Computed values

- N2O* → NO* + N* on Mo(110) precovered with 2.7 CH2CHCH2/nm², 1.12 nm² of surface per periodic cell: harmonic transition-state theory on RPBE//rev-vdW-DF2 log10 of the site-normalized backward rate constant in s⁻¹ at unit coverages, 300 °C -7.0, log₁₀ of the reaction probability per gas-surface collision at 300 °C, without blocking by the layer 0.0
- reaction Rh(cod)(Cp)* + O* → Rh(cyclo[CCHCHCHCH])(cod)* + OH* on Rh(111), cod: 1,5-cyclooctadiene: harmonic transition-state theory on rev-vdW-DF2 (remark: this method missed its lab check on barriers; an adsorbate's ring lies on the surface, and has nearly left its metal) log10 of the site-normalized backward rate constant in s⁻¹ at unit coverages, 300 °C -10.6
- dissociation of adsorbed SiH3CH3 into adsorbed CH3 and SiH3 on Ni/Si-terminated NiSi(010) (lattice parameters b < a < c): harmonic transition-state theory on rev-vdW-DF2 (remark: this method missed its lab check on barriers; a pose with a barely broken bond is lower) log10 of the site-normalized backward rate constant in s⁻¹ at unit coverages, 300 °C 0.5
- elementary step H2O(ads) + F(ads) → HF(ads) + OH(ads) on θ-CuAl2(101) (Al/Cu termination): harmonic transition-state theory on optB88-vdW//rev-vdW-DF2 (remark: the same calculation in rev-vdW-DF2 missed its lab check on barriers) log10 of the site-normalized backward rate constant in s⁻¹ at unit coverages, 300 °C 12.8